Computed values

## amorphous In-Ga-Zn oxide (In:Ga:Zn = 1:3:6), O atom (bonded to 1 In, 1 Ga and 2 Zn; 2.91 Å from the defect) at an O vacancy holding one H (charge +1; as H on metal; the missing O was bonded to 1 Ga and 2 Zn; nearest metals Ga at 1.8 Å, Zn at 1.9 Å, Zn at 2.3 Å, Zn at 2.6 Å and Ga at 3.3 Å)
LAK on r2SCAN geometries results
remark: such values missed their lab check; a learned potential made the glass; the sign means little, as η is near 1
C_Q (e²qQ/h) of ¹⁷O: -2.05 MHz

## five-coordinate site of α-AlF<sub>3</sub>(01-12), reaction AlH* + 2 F* → Al vacancy + AlHF2(g) at a top Al atom (originally bonded to 5 F), lateral cell area of 1.92 nm²
ωB97M-V//r2SCAN+rVV10 results
remark: not checked against measurements; a state may be metastable
energy cost of releasing the etch product from the surface into the gas phase: 4.69 eV